Calculated properties

r2SCAN on HSE06 geometries predicts that N at the O position neighboring an O vacancy defect in α-Al₂O₃ in R-3c (charge 0, spin 1/2, about C1 symmetry, nucleus: O with 4 Al at 1.85 to 1.97 Å, 3.26 Å from the atom with the most spin) (remark: in a test radical the isotropic part was over 25% off the all-electron value) has an isotropic ¹⁷O hyperfine coupling a of -15.1 MHz and an axial ¹⁷O hyperfine coupling b (A∥ = a + 2b) of -3.26 MHz.
optB88-vdW//r2SCAN+rVV10 predicts that the reaction HfCl4 → HfCl3* + Cl* on Co(0001), with a full layer of H in fcc hollows (0.84 nm² cell) (remark: not checked against measurements) has a reaction energy (from the separated reactants to the adsorbed products) of 0.41 eV.
CCSD(T)//ωB97X-D3(BJ) predicts that electron-attachment-induced NH₃ loss from gas-phase AlCl₃(NH₃) giving AlCl₃⁻ (remark: not checked against measurements) has a thermochemical threshold energy at 0 K of 0.25 eV.
HSE06 ΔSCF on r2SCAN+rVV10 geometries predicts that a C atom (in a molecule with no bond to the surface; bonded to 3 C and Ru; one of 2 alike) of intact adsorbed Ru(EtCp)2 on InGaZnO₄ (amorphous, 6.9 surface OH per nm²) (adsorbed at a surface density of 0.86 × 10¹⁴ per cm²) (remark: its lab check passed, but had no case like this; one small patch, and a learned potential made the glass; the surface is metastable, as it has a lower form) has a core-level C 1s binding energy (from the vacuum level of the adsorbate-free surface, calibrated to one measured line) of 289.67 eV.
rev-vdW-DF2//r2SCAN+rVV10 gives the reaction O-H* + MoCl5 → O-MoCl4* + HCl at a full inhibitor layer of (dimethylamino)trimethylsilane (bound by SiMe3(NMe2) + H* → SiC3H9* + C2H7N; 3.0 per nm²) on monoclinic ZrO₂(-111), hydroxylated (4.5 bridging OH per nm²) (slab cell with a surface area of 1.33 nm²) (remark: not checked against measurements; a surface atom is drawn up, over an unknown barrier; other bonds change too) a reaction energy (from the separated reactants to the separated products) of -0.17 eV.
a collision-limit estimate on r2SCAN-D4//PBE0-D3(BJ) gives the gas-phase reaction AsMe2(NEt2) → AsMe2 + NEt2 (remark: not checked against measurements) a log10 of an upper bound on the high-pressure rate constant in s⁻¹ (200 °C) of -2.8, a log10 of an upper bound on the high-pressure rate constant in s⁻¹ (300 °C) of 1.1 and a log10 of an upper bound on the high-pressure rate constant in s⁻¹ (400 °C) of 3.9.
r2SCAN ΔSCF on r2SCAN+rVV10 geometries predicts that an O atom (in C4H12NO3Si; bonded to 2 O) of the adsorbed product of the step O-SiMe2(NMe2)* + O3 → O-SiMe2(NMeCH2-OOOH)* (earlier: SiMe2(NMe2)2 binds at O-H and loses NMe2 as HNMe2) on (101) surface of α-cristobalite SiO₂ with a single-silanol density of 4.9 nm⁻² (adsorbed at a surface density of 0.61 × 10¹⁴ per cm²) (remark: not checked against measurements; the product may have lower forms; less sure, as electrons probably drifted into a level that the hole pulls down) has a core-level O 1s binding-energy shift (relative to O bonded to 2 O in gaseous O3) of -6.47 eV and a final-state (screening) part of the O 1s shift (relative to O bonded to 2 O in gaseous O3) of -2.22 eV.
DD-r2SCAN predicts that O on C's site in 4H-SiC in P63mc (on the quasi-cubic site of C, net spin 1 μB at charge +1 and 0 μB at charge 0, in a metastable form at charge +1) (remark: such values missed their lab check) has a vertical emission energy if radiative (electron capture at charge +1) of 0.50 eV, a vertical photoionization energy (electron release from charge 0) of 2.52 eV, a vertical emission energy if radiative (hole capture at charge 0) of 0.99 eV and a vertical photoionization energy (hole release from charge +1) of 3.00 eV.